{"formula": "CaAg2CoF6", "sg": "P21/c", "xc": "HSE06", "computed band gap Eg [eV]": 3.16}
{"formula": "La7BiSb2N2", "sg": "I4/mmm", "xc": "r2SCAN+rVV10", "bulk modulus B0 [GPa]": 68}
{"formula": "CoSbS3", "sg": "Pnma", "xc": "r2SCAN", "single-crystal elastic constant C44 [GPa]": 29.4, "single-crystal elastic constant C55 [GPa]": 35.9, "single-crystal elastic constant C66 [GPa]": 55.3}
{"formula": "SrV3O8", "sg": "C2/m", "xc": "r2SCAN+U", "electron DOS effective mass [m₀]": 1.6, "Nc at 300 K [cm⁻³]": 5e+19, "separation between the lowest conduction band and the next one of the same spin [eV]": 0.20, "separation between Ec↑ and Ec↓ [eV]": 0.51, "effective mass of holes [m₀]": 9.6, "density-of-states mass md* for holes [m₀]": 8.1}
{"formula": "Cs2InCmI6", "sg": "Fm-3m", "xc": "HSE06", "computed band gap Eg [eV]": 2.61}
{"formula": "C9H6O8Pb2", "sg": "P-1", "xc": "r2SCAN+rVV10", "number of 2p electrons per carbon atom in filled states": 2.5, "C 2p-band center vs. VBM (occupied states) [eV]": -4.97, "number of 2p electrons per oxygen atom in filled states": 4.8, "O 2p-band center vs. VBM (occupied states) [eV]": -3.19}
{"formula": "Hg5TeSe4", "sg": "P3m1", "xc": "r2SCAN+rVV10", "number of 5d electrons per mercury atom in filled states": 10, "DOS-weighted average of E − EF over occupied Hg 5d states [eV]": -7.08, "number of 5s electrons per tellurium atom in filled states": 1.9, "DOS-weighted average of E − EF over occupied Te 5s states [eV]": -11.41, "number of 5p electrons per tellurium atom in filled states": 4.9, "DOS-weighted average of E − EF over occupied Te 5p states [eV]": -2.56}
{"formula": "V6CoPt", "sg": "Pm-3", "xc": "r2SCAN", "ε″ (interband, 3 eV)": 18, "ε″ (interband, 5 eV)": 8.5}
{"formula": "Rb2Cu2PaTe4", "sg": "C2/m", "xc": "r2SCAN+rVV10", "magnitude of the Pa spin magnetic moment with spin-orbit coupling [μ_B]": 0.97}
{"formula": "K5NaI6", "sg": "C2/m", "xc": "r2SCAN+rVV10", "principal component of the electric field gradient at the sodium site [×10²¹ V/m²]": -0.02, "EFG asymmetry parameter η at the Na site": 0.02, "magnitude of the Na quadrupole coupling constant [MHz]": 0.051, "maximum sodium nuclear quadrupole resonance (NQR) frequency [MHz]": 0.025}
{"formula": "Ca3GaO", "sg": "Pm-3m", "xc": "r2SCAN", "G [GPa]": 42.4, "Young's modulus of elasticity [GPa]": 102, "Poisson's ratio": 0.20, "mass per unit volume [g cm⁻³]": 3.15, "bulk modulus B [GPa]": 56.4, "universal anisotropy index (5G_V/GR + KV/KR − 6)": 0.18}
{"formula": "Au2GaAl6", "sg": "Immm", "xc": "r2SCAN", "ρλ along the worst axis [×10⁻¹⁶ Ω m²]": 23.6}
{"formula": "Sr2Pt4AuIn3", "sg": "P-4m2", "xc": "r2SCAN", "NN Pt–In separation [angstrom]": 2.65, "NN Pt–Au separation [angstrom]": 2.79, "NN Sr–Pt separation [angstrom]": 3.24}
{"formula": "Ca2ScPt4Si3", "sg": "P-4m2", "xc": "r2SCAN", "ε″ (interband, 3 eV)": 11, "ε″ (interband, 5 eV)": 7.4}
{"formula": "Cs7O2Br3", "sg": "I4/mmm", "xc": "r2SCAN+rVV10", "number of 5p electrons per cesium atom in filled states": 5.9, "Cs 5p-band center vs. VBM (occupied states) [eV]": -9.47, "number of 2p electrons per oxygen atom in filled states": 5.5, "O 2p-band center vs. VBM (occupied states) [eV]": -0.66, "number of 4p electrons per bromine atom in filled states": 5.8, "Br 4p-band center vs. VBM (occupied states) [eV]": -4.00}
{"formula": "LaRh2P2", "sg": "P4/nmm", "xc": "r2SCAN", "R at λ = 450 nm [%]": 42, "R at λ = 550 nm [%]": 43, "R at λ = 633 nm [%]": 51, "R at λ = 650 nm [%]": 51}